| formula | system | functional | remark | result |
|---|---|---|---|---|
| gaseous W(CH3CH2O)Br4 | - | ωB97X-D3(BJ) | - | dipole moment 4.63 D |
| gaseous Pt(CH3)(cod)F | cod: 1,5-cyclooctadiene | ωB97X-D3(BJ) | - | dipole moment 5.91 D |
| gaseous W(CH3S)Cl5 | - | ωB97X-D3(BJ) | - | dipole moment 3.36 D |
| gaseous C12H28GeN2S2Te (SMILES CN(C)CC(C)(C)[S][Ge]1([Te-])[S]C(C)(C)C[N+]1(C)C) | from the crystal with space group P21/c, 4 formula units per primitive cell | rev-vdW-DF2 | - | dipole moment 3.97 D; mean Ge-Te bond length 2.486 Å; mean Ge-S bond length 2.276 Å; mean Ge-N bond length 2.327 Å |
| gaseous InC14H33O4Si, the monomer of In2(C12H27O4Si)2(Me)4 (C12H27O4Si has SMILES CC(C)(C)O[Si]([O-])(OC(C)(C)C)OC(C)(C)C) | from the crystal with space group Pnn2, 2 formula units per primitive cell, hypothetical packing copied from the Al analogue | rev-vdW-DF2 | - | dipole moment 1.80 D |
| gaseous Hf(CH3)3F | - | ωB97X-D3(BJ) | - | dipole moment 1.23 D |
| gaseous Nb(C5H15N2Si)(NtBu)(NMe2)2 (C5H15N2Si has SMILES CN(C)[N-][Si](C)(C)C) | from the crystal with space group P21/c, 8 formula units per primitive cell, hypothetical packing copied from the Ta analogue | rev-vdW-DF2 | - | dipole moment 2.27 D; mean Nb-N bond length 2.057 Å |
| gaseous RuH(OSi(NH2)3)(cymene) | cymene: p-cymene | ωB97X-D3(BJ) | - | dipole moment 2.92 D |
| gaseous SiH2(N(CH3)2)(NH2) | - | ωB97X-D3(BJ) | - | dipole moment 0.89 D |
| gaseous SiH(N(CH3)2)(OH)2 | - | ωB97X-D3(BJ) | - | dipole moment 1.52 D |
| gaseous Pt(CH3S)(CH3)3 | - | ωB97X-D3(BJ) | - | dipole moment 2.53 D |
| gaseous RuH(CH2CHCH2)2I | - | ωB97X-D3(BJ) | a species has a lower, rearranged form | dipole moment 5.33 D |
| gaseous Co2(C11H28Si4)(CO)6 (C11H28Si4 has SMILES C#C[Si]([Si](C)(C)C)([Si](C)(C)C)[Si](C)(C)C) | from the crystal with space group Pbca, 8 formula units per primitive cell | rev-vdW-DF2 | - | dipole moment 3.72 D; mean Co-C bond length 1.862 Å; mean bridged Co-Co distance 2.450 Å |
| gaseous MoCl2I3 | - | ωB97X-D3(BJ) | - | dipole moment 1.21 D |
| gaseous CrCp(OH) | name: (cyclopentadienyl)(hydroxo)chromium | ωB97M-V without VV10//ωB97X-D3(BJ) | - | dipole moment 1.58 D |
| gaseous GaCl2(hmds) | name: (bis(trimethylsilyl)amido)dichlorogallium | ωB97M-V without VV10//ωB97X-D3(BJ) | - | dipole moment 2.87 D |
| gaseous Ir(Me-amd)(SiH2Cl)Cl(CO)2 | Me-amd: N,N'-dimethylacetamidinate | ωB97X-D3(BJ) | - | dipole moment 3.81 D |
| gaseous Dy(C11H24N3)(C5H5)2 (C11H24N3 has SMILES CC(C)[N-]C(=NC(C)(C)C)NC(C)C) | from the crystal with space group Pbca, 8 formula units per primitive cell | rev-vdW-DF2 | - | dipole moment 4.05 D; mean Dy-N bond length 2.318 Å; mean Dy-C bond length 2.667 Å |
| gaseous SnClF3 | - | ωB97X-D3(BJ) | - | dipole moment 1.48 D |
| gaseous Ni(SiH3)(NO) | - | ωB97X-D3(BJ) | spin-contaminated | dipole moment 2.77 D |
| gaseous Mo((CH3)3CN)2(SiCl3)Cl | - | ωB97X-D3(BJ) | - | dipole moment 5.10 D |
| gaseous Co(CO)2(NO)(SMe2) | name: dicarbonyl(dimethyl sulfide)(nitrosyl)cobalt | ωB97M-V without VV10//ωB97X-D3(BJ) | spin-contaminated | dipole moment 4.01 D |
| gaseous IrO(hfac)(CO)2 | hfac: hexafluoroacetylacetonate | ωB97X-D3(BJ) | - | dipole moment 3.44 D |
| gaseous Al(CH3CH(CH3)O)(NH2)2 | - | ωB97X-D3(BJ) | - | dipole moment 1.15 D |
| gaseous RhH(Me-amd)(OH)(CO)2 | Me-amd: N,N'-dimethylacetamidinate | ωB97X-D3(BJ) | a species has a lower, rearranged form | dipole moment 1.30 D |
| gaseous Ga2(C6H14NO)2(Me)4 (C6H14NO has SMILES CC(C)N([O-])C(C)C) | from the crystal with space group P-1, 1 formula unit per primitive cell, hypothetical packing copied from the Al analogue | rev-vdW-DF2 | - | dipole moment 0.63 D; lowest harmonic wavenumber 19 cm-1; mean Ga-O bond length 2.005 Å; mean Ga-C bond length 1.973 Å |
| gaseous triplet CuH(acac)(CH3) | acac: acetylacetonate | ωB97X-D3(BJ) | a species has a lower, rearranged form; a species is a high-lying triplet, not what would really form | dipole moment 3.44 D |
| gaseous SiClF2CH3 | - | ωB97X-D3(BJ) | - | dipole moment 2.31 D |
| gaseous Ta(CH3O)3(OH)2 | - | ωB97X-D3(BJ) | - | dipole moment 0.86 D |
| gaseous In(CH3S)F2 | - | ωB97X-D3(BJ) | - | dipole moment 3.50 D |
| gaseous Mo(C2H5)Cp(CO)3 | - | ωB97X-D3(BJ) | - | dipole moment 3.50 D |
| gaseous Sc(MeCp)2(CH3) | - | ωB97X-D3(BJ) | - | dipole moment 1.04 D |